At the harmonic transition-state theory on r2SCAN+rVV10//rev-vdW-DF2 level, CHC* → CH* + C* on N/Ru(0001) (N precoverage = 3.9 nm⁻²) (1.02 nm² surface supercell) (remark: the same calculation in rev-vdW-DF2 missed its lab check on clean surfaces' barriers; the layer rearranges into a higher form than its reference, and a lower one may exist; the search may have missed a lower arrangement of the layer) shows a log10(k1/s⁻¹), forward step, T = 200 °C of -0.1, a log10(k1/s⁻¹), forward step, T = 300 °C of 2.2, a log10(k1/s⁻¹), forward step, T = 400 °C of 3.8 and a log10 of the reverse rate coefficient in s⁻¹ per surface site at 300 °C, for unit coverages of the reacting species of 4.9.
At the DD-PBE0 on HSE06 geometries level, the (N_O + V_O) complex in sinoite (disilicon dinitride oxide) (charge 0, spin 1/2, about Cs symmetry, nucleus: Si with 3 N at 1.75 to 1.77 Å, 3.02 Å from the atom with the most spin, mean of 2 alike) (remark: the isotropic part lacks core polarization) shows a Si-29 contact hyperfine constant of 2.01 MHz and an anisotropic ²⁹Si hyperfine constant b (A∥ = a + 2b) of -0.51 MHz.